crystal  system  functional  eQV_zz/h (⁶⁷Zn) [MHz]  net spin within the atom's Voronoi cell [electrons]
B4 zinc(II) oxide  (N_O + Ga_Zn) complex, charge +1, spin 1/2, about Cs symmetry, nucleus: Zn with 3 O at 1.93 to 1.94 Å and 1 N at 2.15 Å, 2.15 Å from the atom with the most spin  DD-PBE0 on HSE06 geometries  35.4  0.058